Calculated properties

K1 S1 Se1 Y1 in C2/m | DFT (PBEsol) (remark: doubtful: it relaxed to a cell whose proportions differ from the given one's by over 8%) | CBM effective mass: 0.65 m_e
Hf3 Sb4 Sc1 Ti4 in I4mm | MACE-MPA-0 (machine-learned potential) (remark: without LO-TO splitting) | highest phonon wavenumber at q = 0 (without LO–TO splitting): 245 cm^-1
F1 La1 Se1 in P4/nmm, on the lattice of LaSF | r2SCAN meta-GGA | mean nearest-neighbor separation: 2.691 Å | average distance from the Se site to its 13 nearest neighbors: 3.221 Å
C2 Cu1 Ga1 Nb4 in P-6m2 | HSE12 | D(E) averaged from about 0.2 eV below to about 0.2 eV above EF: 0.305 states/eV per atom
Ge1 Nb1 Sc1 in P4/nmm | HSE06 hybrid DFT | calculated energy gap: 0.00 eV
ordered PbSe0.8Te0.2 in R-3m, -1% biaxial strain in the (0001) plane | HISS+SOC (remark: doubtful: the gap is so narrow that the bands may be crossed or inverted) | calculated minimum direct energy gap: 0.195 eV
Cd2 Fe3 Si1 in R-3m, +2.4% biaxial strain in the (0001) plane | DFT-LDA (remark: doubtful) | E_strain: 12.51 meV/atom
Ag1 Mn2 Te4 Tl1 in I-42m | mBJ | net spin moment: 0.00 μ_B/atom